Simulation summary

With RPBE, we obtain for the clean TiN(100) surface with an adsorbed Ir_6 cluster (lowest-energy structure found, unreacted with the surface) (remark: the same calculation in r2SCAN+rVV10 missed its lab check; a larger cell may hold a lower, longer shape) a −E_form per atom of the adsorbed cluster, relative to isolated adatoms (positive = stable) of 1.12 eV, a detachment energy of one atom to an isolated adatom of 1.51 eV, an E_form per atom (vs. bulk metal) of 1.51 eV, a binding energy per atom relative to free atoms (positive = bound) of 5.02 eV, an E_4 + E_2 − E_N (adsorbed clusters, N the total number of atoms) of 1.83 eV and an E_3 + E_3 − E_N (adsorbed clusters, N the total number of atoms) of 1.62 eV.

Calculations on Ti cluster with 3 atoms on H-covered Si(111), at one H per top Si atom (lowest-energy configuration found, surface reaction allowed) with r²SCAN+rVV10 (remark: this method missed its lab check; it reacts with the surface, and a lower structure may well be missing) yield a −E_form per atom of the adsorbed cluster, relative to isolated adatoms (positive = stable) of 1.55 eV, an E_form per atom (vs. bulk metal) of 0.89 eV and a binding energy per atom relative to free atoms (positive = bound) of 3.98 eV.